DFT results

## As1 Bi1 K6 (P-6m2)
SCAN+rVV10 results
remark: doubtful
orientationally averaged effective hole mass (harmonic average): 1.679 m0